Simulation summary

Calculations on interstitial H (charge +1; 6.2 Å into the amorphous In3GaZn2O8 from the interface; nearest its centre are H at 0.0 Å, O at 1.0 Å and O at 1.4 Å) in a stack of amorphous HfO2 on amorphous In3GaZn2O8 with PBEsol on HSE06 geometries (remark: atoms' shifts narrowly missed their lab check; one small model of the interface) yield an initial-state O 1s binding-energy shift caused by the defect (one atom 1.0 Å from the defect's centre) of 0.60 eV, an initial-state O 1s binding-energy shift caused by the defect (one atom 1.4 Å from the defect's centre) of 0.21 eV, an initial-state In 3d binding-energy shift caused by the defect (one atom 2.4 Å from the defect's centre) of 0.36 eV, an initial-state Ga 2p binding-energy shift caused by the defect (one atom 2.5 Å from the defect's centre) of 0.30 eV, an initial-state In 3d binding-energy shift caused by the defect (one atom 2.5 Å from the defect's centre) of 0.18 eV and an initial-state Zn 2p binding-energy shift caused by the defect (one atom 2.7 Å from the defect's centre) of 0.09 eV.